B diffusion along the Σ19 (116)[1-10] symmetric tilt grain boundary in bcc Mo
functional: DFT-PBEsol
remark: the same calculation in r2SCAN missed its lab check; may depend on the cell's width
migration barrier of the interstitial B (along [33-1]): 3.21 eV

B diffusion along the Σ = 9 (114)[11̄0] symmetric tilt boundary in body-centered cubic W
functional: DFT-r2SCAN
remark: this method missed its lab check
migration barrier of the interstitial B (along [1-10]): 2.18 eV
migration barrier of the interstitial B (along [22-1]): 4.43 eV